Calculated properties

crystal & symmetry & system & theory & remark & result \\
\hline
an extra Al atom in amorphous As2Se3 & - & Fermi level at mid-gap & DD-PBE0 on r2SCAN geometries & the same calculation in r2SCAN missed its lab check; a learned potential made the glass; the guest binds to a flaw of the glass in some cells & equilibrium charge state 1 e \\
AlN(0001) with a 3:4 ratio of adsorbed F to top-layer Al & - & C atom (bonded to 3 H and Al, and to Al of the surface) of intact adsorbed AlMe2Cl, at a coverage of 1.00/nm² & HSE06 ΔSCF on r2SCAN+rVV10 geometries & not checked against measurements; the slab has an unscreened polarization field; at best metastable, as a reacted form is lower; a bond of the surface opens & C 1s core-level shift with respect to C bound to 3 H and Al in gaseous dimethylaluminum chloride 0.39 eV \\
gaseous InMe2(NCO) & - & name: (isocyanato)dimethylindium & G0W0@ωB97X-D3(BJ)//ωB97X-D3(BJ) & not checked against measurements & binding energy of occupied level 8, counted from the highest, with levels of like energy grouped 16.7 eV; binding energy of occupied level 9, counted from the highest, with levels of like energy grouped 22.2 eV; binding energy of occupied level 10, counted from the highest, with levels of like energy grouped 22.2 eV; binding energy of occupied level 11, counted from the highest, with levels of like energy grouped 24.8 eV; binding energy of occupied level 12, counted from the highest, with levels of like energy grouped 27.6 eV; binding energy of occupied level 13, counted from the highest, with levels of like energy grouped 32.7 eV \\
Cu & Fm$\bar{3}$m & decohesion at a (100) layer of chromium atoms substituting for copper, Cr coverage 3.92 atoms nm⁻² or 1 per 4 primitive 1×1 cells of the plane, no net cell charge, cut through a 1.79 Å interlayer gap, Cr embedded in the bulk before separation & r2SCAN meta-GGA & - & net Bader charge of chromium 0.74 e; nearest Cr–Cu separation 2.527 Å; μ(Cr) 3.20 Bohr magnetons; out-of-plane expansion at the sheet 0.14 Å \\
HfZrO$_{4}$ (hafnium zirconium oxide) & Pc & tantalum atom occupying a hafnium lattice site adjacent to an aluminum atom occupying a zirconium lattice site, polar o-phase, (001) planes stacked Hf/Zr/Hf/Zr, q = 0 & r2SCAN meta-GGA & such values missed their lab check, which had only other elements & initial-state chemical shift of the hafnium 4f binding energy for one atom 5.3 Å from the centre of the defect, referenced to the perfect lattice -0.09 eV \\
the reaction Ru(C6H6)(chd)* → Ru(cyclo[CCHCHCHCHCH])(chd)* + H* on Al-terminated RuAl(100) precovered with 1.2 chd per nm² & - & 1.61 nm² cell, chd: 1,3-cyclohexadiene & harmonic transition-state theory on r2SCAN+rVV10//rev-vdW-DF2 & the same calculation in rev-vdW-DF2 missed its lab check on clean surfaces' barriers; the barrier may be too low, as DFT didn't follow the whole path; may be too fast, as any rise to the separated fragments isn't counted & base-10 logarithm of the forward reaction rate constant in s⁻¹ at 200 °C 3.7; base-10 logarithm of the forward reaction rate constant in s⁻¹ at 300 °C 5.1; base-10 logarithm of the forward reaction rate constant in s⁻¹ at 400 °C 6.1 \\
InAl$_{3}$P$_{4}$ (indium aluminum phosphide) & P$\bar{4}$3m & niobium atom occupying an aluminum lattice site, alloy with an ordered atomic arrangement & DD-RSH-CAM & a charge may not be stable & highest thermodynamically stable charge state 2 e \\
a-In-Ga-O (cation ratio In:Ga = 1:5) & - & O atom (bonded to 3 Ga at 1.86 to 1.91 Å), pristine, quenched model 6 & r2SCAN meta-GGA & such values missed their lab check; a learned potential made the glass & ¹⁷O quadrupole coupling constant (C_Q) 7.21 MHz; quadrupolar asymmetry parameter η$_{Q}$ 0.34 \\